Simulation summary

Q: What does WC give for TiZrAg (I4mm)?
A: The near-Fermi-level density of states (DOS, window half-width ≈ 0.2 eV) is 0.750 states/eV per atom and the mean carrier speed at the Fermi energy is 3.143 10⁵ m/s.

Task: estimate the MACE-MPA-0 (machine-learned potential) result for monoclinic TlInPBi (Cc, No. 9).
Answer: transverse wave speed cT in a polycrystalline solid 1.341 km s⁻¹ and Debye temperature ΘD from the average sound velocity 139.7 K

Q: What does MACE-MPA-0 (machine-learned potential) give for Ta2FeZn3 (R-3m) (remark: not the ground state)?
A: The single-crystal elastic constant C44 is 95.72 GPa, the maximum phonon frequency at Γ (simulation cell) is 316.3 1/cm, the Poisson's ratio (Voigt–Reuss–Hill average) is 0.304, the longitudinal sound velocity vl (polycrystalline) is 4.760 km s⁻¹, the transverse wave speed cT in a polycrystalline solid is 2.528 km s⁻¹ and the Debye temperature ΘD from the average sound velocity is 344.1 K.

Task: estimate the OFR2 result for hexagonal Ti2RuMoN4 (P-6m2, No. 187) (in the unit cell of Ti2NbMoN4).
Answer: near-Fermi-level density of states (DOS, window half-width ≈ 0.2 eV) 0.570 states/eV per atom

Q: What does HSE06 hybrid DFT give for hexagonal TaRhCo (P63/mmc, No. 194) ((0001) in-plane biaxial strain of +1.5%)?
A: The calculated energy band gap is 0.00 eV.

Q: What does rVV10 give for Hf2SnS2Se4 (P3m1) (+2% uniaxial strain along [11-20], other dimensions held)?
A: The lowest optical phonon frequency at Γ (imaginary shown as negative) is 16.67 1/cm.

Q: What does r2SCAN0 give for MgCd6SeTe6 (R3m)?
A: The calculated energy band gap is 2.53 eV.

Task: estimate the PET-OMat-S (machine-learned potential) result for rhombohedral ZnGa2Se2 (R-3m, No. 166).
Answer: K0 12 GPa